Relaxed structures from a DFT study of Hf on Si's site at the Frank partial of interstitial type in Si (Fd-3m)

They can include metastable forms and reference structures, such as a clean host or a free molecule. Learned potentials proposed many of the starting structures, and made any amorphous part.

The defect in the dipole's cell (HfSi623), relaxed in r2SCAN:
624
Lattice="20.0514 -20.3168 -0.0005 20.2121 20.3168 -0.0013 0 0 15.3992" pbc="T T T"
Si 25.357 -12.399 0.019
Si 18.645 -9.763 0.013
Si 20.892 -9.022 0.037
Si 14.144 -6.745 0.038
Si 25.567 6.796 0.036
Si 18.8 9.021 0.043
Si 25.581 9.188 0.005
Si 21.048 9.771 0.022
Si 14.334 12.399 0.022
Si 25.371 -10.057 0.059
Si 27.656 -9.532 0.105
Si 27.651 -7.152 0.122
Si 20.91 -6.675 0.079
Si 29.918 -6.579 0.134
Si 23.184 -6.001 0.103
Si 16.377 -5.886 0.065
Si 23.218 -3.635 0.145
Si 16.386 -3.509 0.118
Si 11.798 -2.807 0.118
Si 18.663 -2.735 0.131
Si 21.039 2.749 0.136
Si 23.319 3.526 0.118
Si 16.454 3.604 0.145
Si 23.336 5.909 0.075
Si 16.498 5.98 0.104
Si 9.778 6.557 0.133
Si 18.778 6.669 0.084
Si 12.043 7.137 0.122
Si 12.04 9.517 0.105
Si 14.323 10.055 0.062
Si 29.931 -4.19 0.179
Si 25.493 -2.948 0.176
Si 18.713 -0.364 0.197
Si 20.988 0.376 0.198
Si 14.167 2.894 0.17
Si 9.758 4.161 0.177
Si 25.486 -0.555 0.301
Si 14.175 0.474 0.282
Si 11.913 -0.293 0.425
Si 27.762 0.056 0.467
Hf 28.356 2.726 0.555
Si 31.252 1.352 1.446
Si 8.294 -1.335 1.468
Si 6.006 -1.134 1.592
Si 33.692 -1.088 1.644
Si 5.947 1.127 1.649
Si 33.58 1.182 1.577
Si 19.734 -19.147 1.743
Si 35.811 -1.921 1.729
Si 3.836 1.955 1.733
Si 37.798 1.981 1.723
Si 31.123 3.7 1.744
Si 22.079 18.35 1.727
Si 19.932 19.16 1.743
Si 17.562 -15.994 1.823
Si 19.756 -15.205 1.846
Si 6.381 -4.761 1.838
Si 8.5 -3.629 1.837
Si 33.286 4.801 1.795
Si 22.125 16.009 1.833
Si 24.117 -16.063 1.864
Si 26.443 -13.256 1.943
Si 13.084 -13.185 1.853
Si 19.753 -12.875 1.89
Si 15.272 -12.226 1.878
Si 21.987 -12.15 1.915
Si 15.275 -9.866 1.919
Si 10.815 -9.554 1.884
Si 17.503 -9.018 1.943
Si 10.855 -7.179 1.885
Si 33.321 -4.733 1.895
Si 35.609 -4.229 1.866
Si 6.362 4.736 1.895
Si 28.856 7.24 1.876
Si 28.889 9.617 1.887
Si 24.423 9.895 1.928
Si 17.703 12.156 1.92
Si 24.429 12.252 1.887
Si 19.937 12.885 1.898
Si 26.611 13.231 1.863
Si 13.249 13.256 1.946
Si 19.93 15.217 1.852
Si 28.741 -10.448 2.034
Si 22.006 -9.817 1.959
Si 24.281 -9.197 1.987
Si 31.001 -7.508 2.045
Si 24.299 -6.837 2.025
Si 17.517 -6.656 1.987
Si 12.979 -6.021 1.968
Si 19.778 -5.887 2.009
Si 12.966 -3.587 2.034
Si 19.919 5.893 2.014
Si 26.714 6.101 1.982
Si 22.182 6.669 1.994
Si 15.391 6.826 2.026
Si 8.695 7.49 2.043
Si 22.197 9.032 1.951
Si 15.411 9.189 1.989
Si 17.685 9.819 1.965
Si 10.957 10.432 2.035
Si 26.579 -6.229 2.054
Si 26.608 -3.83 2.092
Si 19.807 -3.523 2.054
Si 22.093 -2.8 2.073
Si 15.228 -2.733 2.051
Si 22.115 -0.421 2.134
Si 17.571 0.422 2.129
Si 24.386 2.727 2.086
Si 17.596 2.799 2.073
Si 10.794 3.155 2.136
Si 19.884 3.529 2.058
Si 26.566 3.678 2.138
Si 13.073 3.798 2.086
Si 13.111 6.204 2.051
Si 28.9 -3.244 2.171
Si 15.304 -0.338 2.18
Si 24.382 0.325 2.187
Si 10.876 0.718 2.425
Si 28.798 -0.853 2.463
Si 8.822 -0.066 3.331
Si 30.82 0.06 3.329
Si 5.028 -1.924 3.539
Si 34.607 1.946 3.519
Si 32.514 -1.585 3.57
Si 2.872 -1.158 3.642
Si 36.77 1.176 3.626
Si 7.148 1.597 3.569
Si 20.749 -18.344 3.671
Si 16.453 -15.226 3.744
Si 36.825 -1.137 3.653
Si 2.835 1.155 3.657
Si 29.94 4.179 3.746
Si 34.486 4.24 3.719
Si 18.913 18.358 3.67
Si 20.831 -16.002 3.765
Si 23.048 -15.266 3.791
Si 23.078 -12.954 3.837
Si 16.432 -12.904 3.799
Si 18.645 -12.1 3.819
Si 11.956 -10.22 3.809
Si 14.118 -9.158 3.847
Si 9.706 -6.529 3.8
Si 5.177 -4.212 3.753
Si 9.724 -4.141 3.786
Si 32.238 -3.877 3.817
Si 7.448 3.88 3.816
Si 29.989 6.574 3.791
Si 32.126 7.733 3.784
Si 27.74 10.266 3.815
Si 21.049 12.112 3.827
Si 27.783 12.628 3.794
Si 23.26 12.923 3.809
Si 16.611 12.964 3.84
Si 23.221 15.245 3.764
Si 16.634 15.28 3.791
Si 18.851 16.015 3.771
Si 25.358 -12.4 3.869
Si 25.372 -10.058 3.91
Si 18.649 -9.759 3.864
Si 20.897 -9.014 3.887
Si 14.133 -6.767 3.889
Si 20.919 -6.663 3.93
Si 16.367 -5.898 3.916
Si 23.332 5.911 3.923
Si 18.777 6.669 3.936
Si 25.563 6.816 3.909
Si 18.799 9.021 3.893
Si 25.576 9.204 3.864
Si 21.048 9.771 3.872
Si 14.324 10.054 3.912
Si 14.335 12.398 3.872
Si 27.657 -9.533 3.957
Si 27.653 -7.154 3.976
Si 29.923 -6.596 3.998
Si 23.198 -5.98 3.953
Si 23.237 -3.604 3.996
Si 16.379 -3.518 3.969
Si 25.524 -2.903 4.025
Si 11.798 -2.807 3.969
Si 18.656 -2.741 3.982
Si 18.705 -0.369 4.049
Si 21.01 2.746 4.002
Si 27.878 2.81 3.969
Si 14.167 2.894 4.021
Si 23.275 3.526 4.004
Si 16.453 3.604 3.997
Si 9.76 4.161 4.027
Si 16.498 5.98 3.955
Si 9.78 6.557 3.983
Si 12.045 7.137 3.973
Si 12.041 9.517 3.957
Si 29.938 -4.213 4.053
Si 25.507 -0.481 4.141
Si 20.979 0.372 4.053
Si 14.174 0.474 4.132
Si 11.913 -0.293 4.276
Si 27.774 0.263 4.274
Si 8.294 -1.334 5.318
Si 31.364 1.343 5.311
Si 6.006 -1.133 5.442
Si 33.655 1.151 5.436
Si 33.722 -1.111 5.495
Si 5.946 1.127 5.499
Si 19.725 -19.146 5.587
Si 35.832 -1.943 5.581
Si 3.836 1.955 5.582
Si 37.787 1.981 5.563
Si 31.175 3.646 5.647
Si 22.075 18.351 5.575
Si 19.927 19.16 5.591
Si 24.122 -16.064 5.71
Si 17.552 -15.993 5.664
Si 19.75 -15.204 5.689
Si 13.079 -13.202 5.705
Si 19.755 -12.873 5.739
Si 15.264 -12.228 5.726
Si 10.809 -9.566 5.734
Si 10.854 -7.187 5.733
Si 6.381 -4.76 5.688
Si 33.326 -4.732 5.745
Si 35.62 -4.244 5.717
Si 8.499 -3.628 5.687
Si 6.365 4.736 5.744
Si 33.294 4.788 5.66
Si 28.841 7.218 5.731
Si 28.887 9.599 5.734
Si 24.427 12.255 5.741
Si 19.937 12.884 5.748
Si 26.61 13.232 5.715
Si 19.929 15.216 5.701
Si 22.123 16.01 5.682
Si 26.444 -13.256 5.793
Si 21.99 -12.147 5.764
Si 15.273 -9.871 5.768
Si 22.01 -9.812 5.809
Si 24.286 -9.188 5.836
Si 17.501 -9.017 5.792
Si 17.517 -6.656 5.836
Si 12.976 -6.027 5.817
Si 26.725 6.044 5.823
Si 22.184 6.668 5.847
Si 22.195 9.032 5.802
Si 15.412 9.189 5.839
Si 17.686 9.82 5.815
Si 24.42 9.9 5.786
Si 17.703 12.157 5.769
Si 13.251 13.257 5.796
Si 28.742 -10.449 5.885
Si 31.005 -7.515 5.904
Si 24.306 -6.825 5.874
Si 26.587 -6.211 5.902
Si 19.78 -5.884 5.858
Si 26.619 -3.804 5.941
Si 12.965 -3.591 5.884
Si 19.81 -3.52 5.903
Si 22.098 -2.792 5.924
Si 15.226 -2.735 5.901
Si 24.465 2.741 5.916
Si 17.589 2.798 5.931
Si 19.873 3.529 5.922
Si 26.729 3.599 5.906
Si 13.074 3.798 5.937
Si 19.919 5.893 5.865
Si 13.112 6.203 5.901
Si 15.392 6.825 5.878
Si 8.696 7.49 5.893
Si 10.959 10.428 5.89
Si 28.898 -3.167 5.993
Si 22.121 -0.416 5.984
Si 15.302 -0.34 6.031
Si 24.388 0.344 6.04
Si 17.568 0.421 5.982
Si 10.794 3.155 5.987
Si 28.805 -0.724 6.284
Si 10.875 0.719 6.276
Si 8.82 -0.065 7.181
Si 30.852 0.079 7.183
Si 5.025 -1.921 7.388
Si 32.527 -1.584 7.419
Si 7.145 1.597 7.42
Si 34.638 1.942 7.383
Si 20.742 -18.343 7.517
Si 2.869 -1.157 7.49
Si 36.832 -1.141 7.505
Si 2.83 1.155 7.504
Si 36.793 1.173 7.485
Si 18.918 18.355 7.522
Si 20.837 -16.002 7.605
Si 23.053 -15.265 7.635
Si 16.465 -15.225 7.596
Si 16.433 -12.903 7.645
Si 9.704 -6.533 7.648
Si 5.174 -4.209 7.602
Si 9.723 -4.144 7.635
Si 29.963 4.171 7.607
Si 34.507 4.235 7.572
Si 29.99 6.564 7.644
Si 32.124 7.728 7.633
Si 27.782 12.62 7.641
Si 23.219 15.246 7.615
Si 16.639 15.273 7.645
Si 18.854 16.013 7.622
Si 23.081 -12.952 7.685
Si 25.36 -12.396 7.717
Si 18.646 -12.098 7.666
Si 11.956 -10.224 7.659
Si 18.651 -9.757 7.712
Si 14.117 -9.159 7.696
Si 20.899 -9.011 7.736
Si 14.134 -6.768 7.738
Si 32.243 -3.872 7.666
Si 7.445 3.879 7.667
Si 18.8 9.021 7.744
Si 25.584 9.178 7.706
Si 21.049 9.769 7.725
Si 27.741 10.255 7.662
Si 21.049 12.111 7.678
Si 14.336 12.399 7.722
Si 23.259 12.925 7.661
Si 16.614 12.959 7.692
Si 25.375 -10.053 7.758
Si 27.659 -9.526 7.805
Si 27.654 -7.144 7.823
Si 20.922 -6.66 7.779
Si 29.919 -6.565 7.835
Si 23.201 -5.974 7.802
Si 16.368 -5.897 7.765
Si 23.243 -3.598 7.846
Si 16.381 -3.517 7.818
Si 11.797 -2.809 7.818
Si 18.66 -2.738 7.832
Si 21.044 2.749 7.844
Si 27.898 2.823 7.847
Si 23.327 3.527 7.843
Si 23.336 5.909 7.776
Si 16.5 5.979 7.807
Si 9.779 6.556 7.833
Si 18.781 6.669 7.789
Si 25.572 6.781 7.752
Si 12.044 7.133 7.824
Si 12.042 9.512 7.808
Si 14.323 10.054 7.762
Si 29.934 -4.167 7.883
Si 25.529 -2.891 7.875
Si 18.711 -0.366 7.898
Si 20.987 0.376 7.903
Si 14.166 2.894 7.874
Si 16.453 3.604 7.853
Si 9.758 4.16 7.877
Si 25.517 -0.468 7.993
Si 14.174 0.473 7.983
Si 11.912 -0.294 8.126
Si 27.777 0.299 8.136
Si 8.291 -1.334 9.166
Si 31.378 1.359 9.165
Si 6.003 -1.133 9.291
Si 5.942 1.127 9.349
Si 33.665 1.151 9.289
Si 19.735 -19.148 9.442
Si 35.833 -1.944 9.432
Si 33.724 -1.111 9.35
Si 3.829 1.955 9.432
Si 37.801 1.98 9.422
Si 22.078 18.351 9.427
Si 19.93 19.159 9.443
Si 17.584 -15.993 9.502
Si 19.772 -15.202 9.533
Si 6.379 -4.759 9.535
Si 8.498 -3.628 9.535
Si 31.197 3.662 9.503
Si 33.317 4.793 9.508
Si 22.124 16.011 9.534
Si 24.115 -16.064 9.561
Si 26.442 -13.256 9.642
Si 13.088 -13.197 9.55
Si 19.761 -12.871 9.585
Si 15.27 -12.224 9.573
Si 21.994 -12.145 9.612
Si 15.277 -9.867 9.616
Si 10.809 -9.564 9.582
Si 17.505 -9.014 9.64
Si 10.854 -7.186 9.581
Si 33.326 -4.731 9.595
Si 35.62 -4.245 9.566
Si 6.36 4.736 9.594
Si 28.845 7.219 9.582
Si 28.889 9.6 9.584
Si 24.427 9.886 9.63
Si 17.704 12.155 9.621
Si 24.43 12.246 9.587
Si 19.937 12.884 9.598
Si 26.608 13.233 9.559
Si 13.25 13.258 9.645
Si 19.931 15.215 9.552
Si 28.741 -10.448 9.732
Si 22.014 -9.81 9.657
Si 24.288 -9.185 9.684
Si 31.002 -7.507 9.74
Si 24.308 -6.822 9.723
Si 17.52 -6.653 9.685
Si 12.977 -6.026 9.665
Si 19.782 -5.881 9.707
Si 12.966 -3.59 9.732
Si 19.927 5.892 9.718
Si 26.73 6.044 9.686
Si 22.193 6.663 9.704
Si 15.391 6.826 9.727
Si 8.695 7.491 9.742
Si 22.2 9.027 9.653
Si 15.411 9.189 9.689
Si 17.686 9.819 9.666
Si 10.957 10.433 9.732
Si 26.588 -6.207 9.751
Si 26.623 -3.799 9.789
Si 19.814 -3.518 9.752
Si 28.901 -3.156 9.842
Si 22.102 -2.789 9.774
Si 15.227 -2.734 9.75
Si 22.128 -0.412 9.835
Si 17.574 0.423 9.832
Si 24.486 2.747 9.78
Si 17.606 2.799 9.778
Si 10.791 3.155 9.837
Si 19.901 3.528 9.77
Si 26.751 3.603 9.784
Si 13.07 3.797 9.788
Si 13.111 6.203 9.752
Si 15.306 -0.339 9.88
Si 24.395 0.349 9.894
Si 28.806 -0.714 10.137
Si 10.874 0.718 10.125
Si 8.819 -0.066 11.029
Si 30.852 0.095 11.032
Si 5.026 -1.923 11.239
Si 34.642 1.945 11.237
Si 32.518 -1.58 11.269
Si 2.871 -1.157 11.343
Si 36.794 1.17 11.338
Si 7.145 1.597 11.268
Si 20.743 -18.344 11.375
Si 16.512 -15.217 11.429
Si 36.832 -1.143 11.356
Si 2.831 1.155 11.359
Si 34.571 4.244 11.391
Si 18.919 18.354 11.374
Si 20.829 -16.002 11.463
Si 23.046 -15.266 11.49
Si 23.078 -12.953 11.535
Si 16.447 -12.896 11.489
Si 18.655 -12.093 11.514
Si 11.96 -10.216 11.506
Si 14.121 -9.154 11.543
Si 9.705 -6.527 11.494
Si 5.176 -4.212 11.452
Si 9.723 -4.139 11.482
Si 32.242 -3.871 11.516
Si 7.444 3.88 11.516
Si 29.988 4.183 11.454
Si 30.001 6.576 11.495
Si 32.132 7.739 11.476
Si 27.737 10.269 11.503
Si 21.05 12.111 11.527
Si 27.781 12.63 11.486
Si 23.261 12.922 11.507
Si 16.612 12.959 11.542
Si 23.221 15.244 11.463
Si 16.639 15.274 11.495
Si 18.854 16.012 11.472
Si 25.358 -12.398 11.567
Si 25.372 -10.057 11.607
Si 18.656 -9.753 11.56
Si 20.902 -9.009 11.585
Si 14.135 -6.764 11.586
Si 20.924 -6.659 11.628
Si 16.37 -5.894 11.613
Si 23.352 5.904 11.634
Si 18.779 6.669 11.636
Si 25.588 6.783 11.618
Si 18.8 9.021 11.594
Si 25.587 9.179 11.559
Si 21.049 9.77 11.572
Si 14.322 10.055 11.611
Si 14.334 12.399 11.571
Si 27.657 -9.53 11.653
Si 27.652 -7.15 11.67
Si 29.919 -6.579 11.677
Si 23.202 -5.975 11.651
Si 29.935 -4.191 11.718
Si 23.244 -3.599 11.695
Si 16.383 -3.515 11.667
Si 25.53 -2.894 11.725
Si 11.797 -2.806 11.667
Si 18.662 -2.737 11.681
Si 18.716 -0.364 11.748
Si 21.066 2.75 11.701
Si 27.919 2.837 11.746
Si 14.168 2.894 11.72
Si 23.36 3.52 11.719
Si 16.455 3.604 11.696
Si 9.756 4.161 11.726
Si 16.5 5.98 11.655
Si 9.778 6.557 11.682
Si 12.043 7.137 11.672
Si 12.04 9.518 11.655
Si 25.519 -0.472 11.846
Si 20.994 0.377 11.756
Si 14.175 0.474 11.831
Si 11.913 -0.293 11.974
Si 27.775 0.295 11.994
Si 8.293 -1.335 13.017
Si 31.367 1.378 13.019
Si 6.005 -1.134 13.142
Si 33.655 1.155 13.139
Si 33.719 -1.108 13.197
Si 5.946 1.127 13.199
Si 19.727 -19.146 13.297
Si 35.829 -1.942 13.282
Si 3.835 1.955 13.283
Si 37.789 1.981 13.278
Si 31.326 3.707 13.285
Si 33.407 4.82 13.315
Si 22.077 18.351 13.277
Si 19.929 19.159 13.295
Si 24.116 -16.063 13.413
Si 17.561 -15.993 13.37
Si 19.756 -15.205 13.395
Si 13.111 -13.175 13.388
Si 19.754 -12.874 13.438
Si 15.287 -12.213 13.418
Si 10.813 -9.549 13.428
Si 10.855 -7.176 13.428
Si 6.381 -4.761 13.387
Si 33.325 -4.732 13.444
Si 35.618 -4.244 13.416
Si 8.5 -3.629 13.386
Si 6.361 4.737 13.444
Si 28.846 7.255 13.421
Si 28.886 9.626 13.424
Si 24.43 12.25 13.436
Si 19.937 12.884 13.448
Si 26.611 13.23 13.411
Si 19.93 15.216 13.402
Si 22.124 16.009 13.382
Si 26.442 -13.256 13.492
Si 21.989 -12.149 13.463
Si 15.285 -9.857 13.463
Si 22.008 -9.815 13.508
Si 24.283 -9.193 13.534
Si 17.511 -9.01 13.488
Si 17.522 -6.649 13.534
Si 12.979 -6.02 13.514
Si 26.756 6.029 13.543
Si 22.187 6.667 13.545
Si 22.198 9.03 13.5
Si 15.411 9.189 13.538
Si 17.685 9.821 13.515
Si 24.425 9.893 13.476
Si 17.703 12.157 13.472
Si 13.249 13.258 13.495
Si 28.74 -10.448 13.582
Si 31 -7.506 13.591
Si 24.301 -6.833 13.572
Si 26.582 -6.221 13.599
Si 19.783 -5.88 13.556
Si 26.617 -3.819 13.637
Si 12.967 -3.586 13.582
Si 19.814 -3.516 13.601
Si 22.102 -2.791 13.623
Si 15.229 -2.732 13.599
Si 17.599 2.799 13.623
Si 19.888 3.528 13.607
Si 13.072 3.798 13.635
Si 19.923 5.892 13.564
Si 13.111 6.204 13.6
Si 15.391 6.826 13.575
Si 8.695 7.491 13.592
Si 10.956 10.434 13.583
Si 28.905 -3.205 13.67
Si 22.139 -0.411 13.687
Si 15.305 -0.338 13.728
Si 17.572 0.423 13.678
Si 24.565 2.751 13.651
Si 10.793 3.155 13.686
Si 24.41 0.346 13.755
Si 26.881 3.593 13.772
Si 28.791 -0.797 13.96
Si 10.875 0.718 13.974
Si 30.81 0.063 14.845
Si 8.822 -0.067 14.88
Si 5.028 -1.923 15.089
Si 32.51 -1.585 15.113
Si 7.147 1.597 15.118
Si 34.618 1.947 15.091
Si 30.118 4.451 15.116
Si 20.748 -18.343 15.222
Si 2.873 -1.158 15.192
Si 36.828 -1.139 15.205
Si 2.835 1.155 15.207
Si 36.778 1.174 15.195
Si 18.915 18.357 15.225
Si 20.831 -16.002 15.315
Si 23.047 -15.266 15.341
Si 16.472 -15.224 15.305
Si 16.433 -12.903 15.346
Si 9.706 -6.531 15.347
Si 5.177 -4.212 15.302
Si 9.725 -4.142 15.334
Si 34.516 4.241 15.274
Si 30.077 6.748 15.329
Si 32.195 7.823 15.322
Si 27.783 12.625 15.341
Si 23.221 15.245 15.313
Si 16.634 15.28 15.348
Si 18.852 16.014 15.322
Si 23.078 -12.953 15.386
Si 18.645 -12.102 15.368
Si 11.987 -10.158 15.354
Si 14.142 -9.127 15.394
Si 32.237 -3.876 15.365
Si 7.445 3.88 15.366
Si 27.74 10.261 15.359
Si 21.049 12.112 15.377
Si 23.261 12.923 15.357
Si 16.611 12.964 15.394
